[transition-state theory on ωB97M-V//r²SCAN+rVV10] amorphous SiO2 with 4.1 OH per nm², reaction O-H* + Mo(NtBu)2(NMe2)2 → O-Mo(NtBu)2(NMe2)* + HNMe2 (Mo(NtBu)2(NMe2)2 = bis(tert-butylimido)bis(dimethylamido)molybdenum) at a full inhibitor layer of butylphosphonic acid (bound by BuPO3H2 + OH* → PC4H10O3* + H2O; 3.4 per nm²), 1.45 nm² cell, gas at 10 Pa (remark: not checked against measurements; from a constrained structure, not a true saddle; one patch of a glass that a learned potential made; the final products' energy is unknown; the slab has a lower form; with estimated vibrations): base-10 logarithm of the per-site net rate in s⁻¹ at 150 °C, assuming no competing reactions = -49.7, base-10 logarithm of the per-site net rate in s⁻¹ at 250 °C, assuming no competing reactions = -41.8, base-10 logarithm of the per-site net rate in s⁻¹ at 350 °C, assuming no competing reactions = -36.3